DFT results

[DFT (PBEsol)] Hf2MoPd (P4/mmm), (110) surface, 9.3 Å film: calculated band gap = 0.00 eV
[HSE06 hybrid DFT] CaZn2Al2, film with its surfaces parallel to the (100) planes, around 8 angstroms thick, outermost aluminum swapped out for gallium (remark: doubtful): work function = 3.83 eV
[HSE06 hybrid DFT] PdIn2(010) slab (Fddd), 7.4 Å slab: density of states within about 0.2 eV of the Fermi level = 0.339 states/eV per atom
[r2SCAN meta-GGA] moncheite (platinum ditelluride), substitutional Sb on the Te site (SbTe), 1/18 substitution: lattice constant a = 4.053 Å, lattice constant c = 5.451 Å, mean distance from the doped site to its 3 nearest neighbours = 2.699 Å, change in volume per atom = -1.228 %
[r2SCAN+D3(BJ)-ATM] Na2MgAlF7 weberite, substitutional Cl on the F site (ClF) (next to 1 Al), 1/28 substitution (remark: doubtful: it includes the strain energy of another functional's geometry): substitution energy = 2.56 eV
[vdW-DF-cx] SrMg2As2(11-20) slab (P-3m1), 4.4 Å slab: electron affinity = 2.43 eV
[DFT-LDA] IrAu2Zn6 (C2/m): calculated band gap = 0.00 eV
[DFT-LDA] CoNi3(100) slab (Imm2), 4.9 Å slab: density of states within about 0.2 eV of the Fermi level = 1.770 states/eV per atom, spin polarisation near the Fermi level = -80.51 %, largest spin moment on one atom = 1.932 μB
[r2SCAN meta-GGA] La3Co (Pnma), (001) surface, 9.7 Å film: mean distance to the nearest neighbour = 2.545 Å, distance between the film's outermost nuclei = 9.103 Å, shortest distance between two atoms = 2.181 Å
[DFT (PBEsol)] PdNi5(11-20) slab (P-6m2), 5.1 Å slab: net moment = 0.66 μB per atom
[DFT (PBEsol)] orthorhombic palladium monosilicide(110) slab, 8.7 Å slab: surface energy = 1.58 J/m²
[MS0] Ga3PAs2(100) slab (C2), 5.9 Å slab: electron affinity = 4.79 eV
[r2SCAN+D3(BJ)] hexagonal close-packed elemental barium(0001) slab, 7.1 Å slab: density of states within about 0.2 eV of the Fermi level = 2.065 states/eV per atom
[optB88-vdW] Ti6Ga2As (P-62m): density of states within about 0.4 eV of the Fermi level = 0.925 states/eV per atom
[DFT (PBEsol)] PdNi2B (Cmcm): lowest optical phonon at the zone centre (negative if imaginary) = 120.7 cm⁻¹
[HSE06 hybrid DFT] TiPdNiAl(110) slab (F-43m), 10.6 Å slab (remark: doubtful: it includes the strain energy of another functional's geometry): surface energy = 1.69 J/m²
[HSE06 hybrid DFT] InMnF3 (Ama2), (100) surface, 8.1 Å film (remark: not the ground state): calculated band gap = 3.72 eV
[r2SCAN meta-GGA] SrAsP2 (Cm): density = 3.981 g/cm³, mean distance to the nearest neighbour = 2.452 Å, lattice constant a = 9.344 Å, lattice constant b = 7.485 Å, lattice constant c = 5.824 Å, β of the conventional cell = 113.1 °
[r2SCAN+SOC] In3Bi3Se8 (R-3m), substitutional Pb on the Bi site (PbBi), 1/6 substitution: density of states within about 0.4 eV of the Fermi level = 0.245 states/eV per atom
[HSE06 hybrid DFT] Co2Al3(10-11) slab (R-3m), 9.4 Å slab: net moment = 0.54 μB per atom
[DFT-LDA] Sr2Pd2Ag(100) slab (P4/mbm), 14.8 Å slab (remark: doubtful: it includes the strain energy of another functional's geometry): surface energy = 0.91 J/m²
[DD-RSH-CAM] ZnIn2SSe3 (P1): calculated widest gap near the Fermi level = 2.391 eV, calculated gap between filled and empty levels = 2.391 eV
[r2SCAN meta-GGA] FeCoPt3Ni4 (Cm): volume = 12.5 Å³ per atom
[optPBE-vdW] Y5SnSi2 (I4/mcm): density of states within about 0.4 eV of the Fermi level = 1.027 states/eV per atom